According to HSE, the (001) facet of monoclinic AuIn6Pd5 in P2/m (20.9 Å slab) (remark: doubtful: it includes the strain energy of another functional's geometry) has a specific surface energy of 0.79 J m-2.